When triclinic Mg<sub>3</sub>Hf<sub>4</sub>Zr<sub>2</sub> [P-1] (external pressure of 1 GPa) is calculated with PET-MAD-S 1.6 (machine-learned potential), the wavenumber of the lowest-lying optical phonon at the Brillouin zone centre (negative if imaginary) is 74.93 1/cm.